First-principles data

Compound, Case, Method, Remark, Result
OH-terminated amorphous SiO2 (4.1 OH nm⁻²), "reaction O-H* + Ru(PhEt)(Et-chd) → O-Ru(PhEt)(Et-chd·H)* (Ru(PhEt)(Et-chd) = (1-ethyl-1,4-cyclohexadiene)(ethylbenzene)ruthenium) at a full inhibitor layer of (dimethylamino)trimethylsilane (bound by SiMe3(NMe2) + H* → SiC3H9* + C2H7N; 2.8 per nm²), 1.45 nm² surface unit cell", r2SCAN+rVV10, not checked against measurements; a higher saddle may lie on the way; a spectator ligand has slipped on or left its metal; an unconfirmed saddle; crowded by its periodic images; one patch of a glass that a learned potential made; the slab has a lower form, "ETS − EIS, with the adsorbed state as initial state (IS) 3.60 eV"
otherwise H-covered Si(001)-2×1 under +1.5% in-plane strain, "reaction Cl* + H* → HCl(g) (recombinative desorption) with one atom from each of two neighbouring top atoms that aren't dimerised (SiH-Cl and SiH-H), surface cell area 2.44 nm²", HSE06-D3(BJ)//r2SCAN+rVV10, r2SCAN+rVV10 missed its lab check on barriers; a lower path may exist, activation energy 2.22 eV; reverse barrier from the adsorbed products 1.43 eV